First-principles data

According to r2SCAN ΔSCF on r2SCAN+rVV10 geometries, a surface O atom (bonded to Si, and to Ge of the adsorbate; 0.3 Å below the adsorbate-free surface's top heavy atom; one of 2 alike) beside the adsorbed product of the step O-H* + O-GeH3* → (O)2GeH2* + H2 (earlier: Ge2H6 binds at O-H and loses GeH3 as GeH4; GeH3 = germyl) on a-SiO$_2$ (4.1 OH/nm²) (coverage 0.69 per nm²) (remark: its lab check passed, but had no case like this; one small patch, and a learned potential made the glass; the surface is metastable, as it has a lower form; the product may have lower forms) has an O 1s binding energy (referenced to the vacuum level of the adsorbate-free surface, calibrated to one measured line) of 537.80 eV, an O 1s chemical shift referenced to the substrate's own O 1s line of -0.40 eV, an initial-state contribution to the O 1s core-level shift relative to the substrate peak of -0.29 eV and a final-state (screening) contribution to the O 1s binding energy shift from the substrate line of -0.11 eV.

According to LC-ωPBE-D3(BJ)/SMD//B3LYP-D4, hydrolytic Si–Br bond cleavage by aqueous acid (H$_3$O⁺) in the Si(SiH$_3$)$_3$–Br cluster model of halogen-etched Si (no further explicit waters, etchant at 1 mol/L, direct path with no adduct) (remark: this method missed its lab check; the change with temperature is unreliable; with so few waters the barrier may be far off) has a log10 of the Eyring rate constant per bond (s⁻¹) at 80 °C and 1 M etchant of -18.9 and a log10 of the Eyring rate constant per bond (s⁻¹) at 160 °C and 1 M etchant of -14.2.

At the r2SCAN level, an In atom (bonded to 5 O; 3.34 Å from the defect) at interstitial H (charge +1; as a hydroxyl; nearest metals Zn at 2.4 Å, In at 2.5 Å, Zn at 2.7 Å, In at 2.7 Å and Ga at 3.0 Å) in amorphous In-Ga-Zn oxide (In:Ga:Zn = 2:1:3) (remark: such values missed their lab check, which had only other elements; a learned potential made the glass; includes a lasting rearrangement of the glass) shows a ¹¹⁵In quadrupolar coupling constant C_Q of -162 MHz and an EFG tensor asymmetry of 0.35.

At the harmonic transition-state theory on rev-vdW-DF2 level, the formation of OH* and H* from H$_2$O* on the Ir(211) slab with EtCp preadsorbed at a surface density of 1.6 nm⁻² (1.82 nm² cell) (remark: this method missed its lab check on clean surfaces' barriers; any barrier to entering the layer is left out) shows a log10 of the reactive sticking probability at 300 °C, assuming no blocking by the layer of -0.6.

At the r2SCAN level, the complex formed by an O vacancy defect and a Hf vacancy defect in monoclinic hafnium oxide (on the O site with 3 Hf neighbours at a mean 2.08 Å, net spin 0 μB at charge -2 and 1 μB at charge -3, in a metastable form at charge -2) shows a ΔQ (-2/-3) of 3.45 amu^½ Å and a largest shift in atomic position between the relaxed -2 and -3 charge states of 0.17 Å.

At the HSE06 ΔSCF on r2SCAN geometries level, Bi on Si's site next to Te on Si's site in diamond cubic Si (space group Fd-3m) (charge +1, atom: Si with 3 Si at 2.34 to 2.36 Å and 1 Te at 2.56 Å, 2.6 Å from the defect) (remark: such values missed their lab check; one k-point can split like atoms by about 0.3 eV; the frozen core may make Si's shifts 10 to 20% too large) shows a Si 2p binding energy shift with respect to the pristine bulk of 0.76 eV.

According to r2SCAN with a full core hole, an O atom (neighbours Ga at 1.83 Å (which has 4 O), Ga at 1.85 Å (4 O), In at 2.19 Å (6 O)) in amorphous multicomponent oxide with In, Ga and Zn cations in a mole ratio of 2:3:1 (defect-free, quenched sample 1, 1 eV broadening, energy scale calibrated to ZnO's measured peak) (remark: not checked against measurements; a learned potential made the glass) has a σ$_{peak}$ of the O K-edge absorption (single peak) of 1.15 Mb.

According to HSE06 ΔSCF on r2SCAN+rVV10 geometries, a Si atom (in Cl5Si2; bonded to 2 Cl and Si, and to Ge of the surface) of reacted Si2Cl6 (split into Cl5Si2 (on Ge) and Cl (on Ge)) on bare Ge(100) slab with p(2×2) dimer buckling (coverage 0.78 per nm²) (remark: not checked against measurements; other products may be lower) has a Si 2p3/2 core-electron binding energy shift (ΔCEBE) relative to Si bound to 3 Cl and Si in an isolated Si$_2$Cl$_6$ molecule of -2.80 eV.

According to LAK with a full core hole on r2SCAN geometries, an O atom (neighbours Zn at 1.92 Å (which has 4 O), Zn at 1.99 Å (4 O), Zn at 2.07 Å (5 O), In at 2.14 Å (5 O)) in amorphous In-Ga-Zn oxide (In:Ga:Zn = 1:3:6) (defect-free, quenched sample 7, 1 eV broadening, energy scale calibrated to ZnO's measured peak) (remark: such values missed their lab check; a learned potential made the glass) has a photon energy at which the O K-edge absorption cross section first reaches 0.25 Mb of 531.86 eV, a spectral centroid E$_c$ of the oxygen K-edge absorption in the range 528 to 548 eV of 538.61 eV, an oxygen K-edge absorption peak energy (1st of 3 peaks) of 533.8 eV, an O K-edge photoabsorption peak location (no. 2 of 3) of 536.4 eV and an oxygen K-edge NEXAFS peak position (3rd peak out of 3) of 541.2 eV.

At the rev-vdW-DF2 level, an ordered monolayer of the silanetriol C10H7F17O3Si (O-H* + R-Si(OH)3 → O-Si(OH)2R* + H2O, R = 1H,1H,2H,2H-perfluorodecyl) on 4H-SiC (0001) bearing a single OH on each uppermost Si atom (3.49 molecules per nm², 2 per cell) (remark: this kind of calculation missed its lab check; on the hexagonally stacked one of this polytype's two terraces; the silanes aren't cross-linked) shows a monolayer thickness (top atom of the uncoated surface to top atom of the molecules, excluding H) of 14.8 Å.

According to harmonic transition-state theory on optB88-vdW//rev-vdW-DF2, the reaction Al(dmap)I2* → Al(dmap)I* + I* on Al/Cu-terminated η2-CuAl(001) (axes b < c < a) (dmap: 1-dimethylamino-2-propoxide) (remark: the same calculation in rev-vdW-DF2 missed its lab check on barriers) has a log₁₀ of the forward rate constant k$_f$ (s⁻¹) at 200 °C of 10.5, a log₁₀ of the forward rate constant k$_f$ (s⁻¹) at 300 °C of 10.9, a log₁₀ of the forward rate constant k$_f$ (s⁻¹) at 400 °C of 11.2, a log10 k$_b$ (s⁻¹ per site, unit coverages) at 300 °C of 7.8 and a log10 of the reactive uptake coefficient per gas-surface collision at T = 300 °C of 0.0.

According to r2SCAN+rVV10, the etch step *AlF + *O + HF(g) + H2O(g) → *AlF-F + *O-H + H2O(g), where F is shared with Al (HF splitting its H-F bond over AlF and O, with H2O as the proton's relay) on fluorinated α-Al$_2$O$_3$(1-102) with surface densities of 8.2 nm⁻² terminal F and 8.2 nm⁻² bridging F (at a site with one Al that starts bonded to O at 1.83, O at 1.85, O at 1.88, O at 1.94, O at 2.00 and F at 1.93 Å, 1.22 nm² cell) (remark: other bonds change too; the surface is metastable, as it has a lower form) has a vibrational zero-point energy of the separated products relative to that of the separated reactants of 0.13 eV.

At the r2SCAN level, the H-O pair (interstitial H and interstitial O) in rhodium (space group Fm-3m) (108-site supercell) shows a distance between the hydrogen and oxygen atoms in the most energetically favorable arrangement found of 4.12 Å.

According to HSE06, the complex formed by Hf-site Sc and Hf-site Sc in ordered Hf$_{0.5}$Zr$_{0.5}$O$_2$ (space group Pc) (an ordered alloy, in its lowest form at each charge) (remark: not checked against measurements) has a ΔE$_f$ (q = 0) at a hydrostatic volume change ΔV/V$_0$ = -1.5% of 68 meV, a ΔE$_f$ (q = 0) at a hydrostatic volume change ΔV/V$_0$ = +1.5% of -74 meV, a change in defect formation energy at -2% biaxial strain in the (001) plane for charge state 0 of -36 meV, a change in defect formation energy at +2% biaxial strain in the (001) plane for charge state 0 of -17 meV, a formation energy change ΔE$_{form}$ of the defect in charge state 0 (uniaxial stress ∥ [100], -1% strain) of -53 meV and a formation energy change ΔE$_{form}$ of the defect in charge state 0 (uniaxial stress ∥ [100], +1% strain) of 45 meV.

At the LAK ΔSCF on r2SCAN geometries level, an O atom (neighbours Ga at 1.82 Å (which has 4 O), Zn at 1.87 Å (4 O), Zn at 2.02 Å (4 O); 3.33 Å from the defect) at an O vacancy holding one H (charge -1; as H on metal; the missing O was bonded to 3 Ga; nearest metals Ga at 1.2 Å, Ga at 1.8 Å, Ga at 2.8 Å, Ga at 2.9 Å and Zn at 3.5 Å) in amorphous Ga-Zn oxide (Ga:Zn = 2:1) (remark: not checked against measurements; a learned potential made the glass; metals trap two of the electrons; without the cell's charged background, about 0.2 eV higher per unit of positive charge) shows an E$_B$(O 1s) − ⟨E$_B$(O 1s, defect-free film)⟩ of -0.77 eV.

According to HSE06 on r2SCAN geometries, BAs (F-43m) with C on 3.12% of the B sites (1.1×10²¹ cm⁻³) (periodic array of neutral dopants, at the undoped r2SCAN lattice, no spin-orbit coupling) (remark: not checked against measurements) has a computed band gap of the pristine host of 1.825 eV.